{"formula": "a-In–Ga–Zn–O with cation ratio In:Ga:Zn = 1:3:2", "case": "Zn atom (neighbours O at 1.98, 2.07 and 2.14 Å; H at 1.86 Å; nearest metal Ga at 2.50 Å; 1.41 Å from the defect) at an O vacancy holding one H (charge -1; as H on metal; the missing O was bonded to 1 In, 1 Ga and 2 Zn; nearest metals Zn at 1.4 Å, Ga at 1.6 Å, Zn at 2.3 Å, In at 2.4 Å and Ga at 3.4 Å)", "xc": "r2SCAN", "remark": "not checked against measurements; a learned potential made the glass; it may ionize in a larger cell; metals trap two of the electrons, and in HSE06 such forms are almost never as stable as charge +1; without the cell's charged background, about 0.2 eV higher per unit of positive charge; with the core hole its sign may differ", "initial-state Zn 1s core-level shift (CLS) from the mean Zn binding energy in the defect-free film [eV]": 0.40, "Zn 1s BE shift (initial state only, same atom, defective minus pristine) [eV]": 0.62}
{"formula": "InGaZnO₄ in the amorphous state", "case": "Zn atom (bonded to 4 O and 1 H; to 4 O without the defect; 1.65 Å from the defect) at an O vacancy holding two H (charge 0; as two H on metals; the missing O was bonded to 1 Ga and 2 Zn; nearest metals Zn at 1.5 Å, Zn at 2.7 Å, Zn at 2.8 Å, Zn at 3.5 Å and Ga at 3.5 Å)", "xc": "r2SCAN", "remark": "not checked against measurements; a learned potential made the glass; the structure isn't a minimum in HSE06; includes a lasting rearrangement of the glass; with the core hole its sign may differ", "initial-state Zn 1s core-level shift (CLS) from the mean Zn binding energy in the defect-free film [eV]": -0.04, "Zn 1s BE shift (initial state only, same atom, defective minus pristine) [eV]": 0.07}